Simulation summary

PBE run on TaSiC2 (P3m1), Bi substituting for Si (site 3 of 3), 1 in 9 finished: near-Fermi-level density of states (DOS, window half-width ≈ 0.4 eV) = 0.299 states/eV per atom
PBE+D3(BJ) run on NbMoS2Se2 (No. 187), Mo-site Sb, substituted fraction x = 1/4 finished: lattice parameter along the a axis = 3.366 Å, c = 12.09 Å, average bond length at the dopant site (6 nearest neighbors) = 2.691 Å, relative change in volume per atom = 3.769 %
PET-OMAD-S (machine-learned potential) run on Ge2Sc2Te5 (No. 164), neutral Ge vacancy, 36-atom supercell, referenced to the pure elements (remark: doubtful: it includes the strain energy of another functional's geometry) finished: defect formation enthalpy ΔH_f = 0.2 eV
MACE-MPA-0 (machine-learned potential) run on Fe3CoPt5Ni3 intermetallic (No. 10) finished: formation energy per atom = -0.2 eV/atom